Relaxed structures from a DFT study of the aqueous oxidation of the Ge-Ge bond of Ge(GeH3)3-GeH3 (a cluster model of germanium) by H2O2 with NH3; 3 further explicit waters, its parts already together, one-step oxidation

They can include metastable forms and fragments. Learned potentials proposed many of the starting structures.

The reactants' complex (5 Ge, 23 H, 1 N and 5 O atoms, singlet), relaxed in B3LYP-D4 in a continuum of water:
34
pbc="F F F"
Ge 1.584 3.158 2.532
Ge 0.775 1.972 0.556
Ge -1.167 0.66 1.232
Ge 0.136 3.634 -1.112
Ge 2.598 0.59 -0.285
O -0.604 -3.395 -2.109
O 0.357 -2.4 -1.697
N -0.709 -0.192 -2.672
O -2.648 -3.03 -0.392
O 0.946 -2.744 0.942
O -1.484 -3.148 2.079
H 2.014 2.164 3.633
H 0.484 4.071 3.119
H 2.802 4.043 2.187
H -0.825 -0.217 2.456
H -1.686 -0.255 0.108
H -2.313 1.612 1.642
H -1.019 4.513 -0.585
H -0.329 2.972 -2.427
H 1.329 4.558 -1.44
H 3.018 -0.454 0.773
H 3.829 1.474 -0.586
H 2.219 -0.159 -1.578
H -1.351 -3.277 -1.454
H -0.04 -1.518 -2.075
H -0.305 0.647 -2.25
H -1.714 -0.158 -2.485
H -0.591 -0.1 -3.683
H -2.922 -2.106 -0.506
H -2.285 -3.067 0.531
H 0.74 -2.564 -0.009
H 1.449 -1.971 1.241
H -1.722 -2.346 2.569
H -0.567 -2.969 1.743

The products' complex (5 Ge, 23 H, 1 N and 5 O atoms, singlet), relaxed in B3LYP-D4 in a continuum of water:
34
pbc="F F F"
Ge -1.903 2.408 -0.693
Ge -0.479 0.463 -1.145
Ge 1.894 0.901 -0.761
Ge -0.883 -0.489 -3.365
Ge -2.632 -1.572 0.205
O -0.107 0.008 2.613
O -0.97 -0.824 0.095
N 0.188 2.753 2.488
O 2.288 -1.243 2.448
O 0.984 -2.719 0.448
O 2.273 -3.143 -1.925
H -3.119 2.441 -1.642
H -2.414 2.354 0.76
H -1.099 3.71 -0.888
H 2.296 2.073 -1.682
H 2.186 1.301 0.696
H 2.758 -0.322 -1.124
H -0.319 0.466 -4.438
H -2.396 -0.664 -3.614
H -0.196 -1.861 -3.509
H -3.655 -0.446 -0.017
H -2.691 -2.162 1.62
H -2.72 -2.649 -0.888
H -0.013 1.006 2.563
H -0.458 -0.262 1.734
H 0.93 3.095 3.102
H 0.445 3.029 1.537
H -0.656 3.277 2.727
H 2.892 -0.632 2
H 1.445 -0.723 2.558
H 1.54 -2.284 1.134
H 0.264 -2.063 0.288
H 1.822 -2.962 -1.062
H 2.504 -2.265 -2.262
